DFT results

crystal & case & theory & H-Ti bond distance at the defect site [Å] \\
\hline
beta-Si$_{3}$N$_{4}$ & Ti–H complex (Ti$_{Si}$–H$_{i}$), charge state -1, Cs symmetry & PBEsol at r2SCAN's lattice & 1.741 \\